Computed values

- Mg$_{4}$CdO$_{5}$ (R$\bar{3}$m): HSE06@PBE calculated bandgap 3.77 eV